{"formula": "3C-SiC", "sg": "F-43m", "case": "W on Si's site, 3C polytype, charge 0, spin 1, about Td symmetry, nucleus: Si with 4 C at 1.87 to 1.89 Å, 3.12 Å from the atom with the most spin, mean of 12 alike", "xc": "DD-PBE0 on HSE06 geometries", "remark": "the isotropic part lacks core polarization", "isotropic HFCC of ²⁹Si [MHz]": -30.1, "anisotropic HF interaction constant b for ²⁹Si (defined by A∥ = a + 2b) [MHz]": -1.54}